First-principles data

Within DFT (r2SCAN), rhombohedral LaAl3(BO3)4 (R32, rhombohedral) (at 300 K) is found to have a lattice thermal conductivity κL in the a direction of 10 W m⁻¹ K⁻¹, a κL,b of 10 W m⁻¹ K⁻¹ and a lattice thermal conductivity along the c axis of 9.4 W m⁻¹ K⁻¹.
Within r2SCAN+rVV10, fangite (Tl3AsS4) (at 300 K) is found to have a lattice thermal conductivity κL of 0.31 W m⁻¹ K⁻¹, a lattice thermal conductivity without isotope scattering of 0.31 W m⁻¹ K⁻¹, a κ_lat (grain size 100 nm) of 0.28 W m⁻¹ K⁻¹, a phonon thermal diffusivity of 0.22 mm²/s, a heat capacity at constant volume (Cv) of 1.43 MJ/(m³ K) and a heat-capacity-weighted relative anharmonic linewidth (% of phonon frequency) of 6.9.
HoAsS (Pnma) (at 300 K) was studied in DFT (r2SCAN) (remark: metallic, and in good metals electrons carry most of the heat; the lattice part leaves out scattering by electrons, so may be too high), where its lattice thermal conductivity κL equals 8.9 W m⁻¹ K⁻¹, its lattice thermal conductivity without isotope scattering equals 9.0 W m⁻¹ K⁻¹, its κ_lat (grain size 100 nm) equals 6.5 W m⁻¹ K⁻¹, its phonon thermal diffusivity equals 4.7 mm²/s, its heat capacity at constant volume (Cv) equals 1.90 MJ/(m³ K) and its heat-capacity-weighted relative anharmonic linewidth (% of phonon frequency) equals 0.74.
Within DFT (r2SCAN), Ca5SnS6 (C2/m) (at 300 K) is found to have a lattice thermal conductivity κL in the a direction of 4.6 W m⁻¹ K⁻¹, a κL,b of 4.5 W m⁻¹ K⁻¹ and a lattice thermal conductivity along the c axis of 4.6 W m⁻¹ K⁻¹.
rhombohedral MnV2Se4S2 (R3m, rhombohedral) (at 300 K) was studied in r2SCAN+rVV10 (remark: metallic, and in good metals electrons carry most of the heat; the lattice part leaves out scattering by electrons, so may be too high), where its lattice thermal conductivity κL equals 21 W m⁻¹ K⁻¹, its lattice thermal conductivity without isotope scattering equals 22 W m⁻¹ K⁻¹, its κ_lat (grain size 100 nm) equals 12 W m⁻¹ K⁻¹, its phonon thermal diffusivity equals 11 mm²/s, its heat capacity at constant volume (Cv) equals 1.92 MJ/(m³ K) and its heat-capacity-weighted relative anharmonic linewidth (% of phonon frequency) equals 0.82.
monoclinic CaMg4S5 (C2/m, monoclinic) (at 300 K) was studied in DFT (r2SCAN), where its lattice thermal conductivity κL in the a direction equals 5.9 W m⁻¹ K⁻¹, its κL,b equals 6.9 W m⁻¹ K⁻¹ and its lattice thermal conductivity along the c axis equals 5.6 W m⁻¹ K⁻¹.
Within DFT (r2SCAN), nordenskiöldine (CaSn(BO3)2) (at 300 K) is found to have a lattice thermal conductivity κL in the a direction of 13 W m⁻¹ K⁻¹, a κL,b of 13 W m⁻¹ K⁻¹ and a lattice thermal conductivity along the c axis of 7.7 W m⁻¹ K⁻¹.
orthorhombic RuO2F (Pnna, orthorhombic) (at 300 K) was studied in DFT (r2SCAN), where its lattice thermal conductivity κL in the a direction equals 14 W m⁻¹ K⁻¹, its κL,b equals 7.0 W m⁻¹ K⁻¹ and its lattice thermal conductivity along the c axis equals 7.9 W m⁻¹ K⁻¹.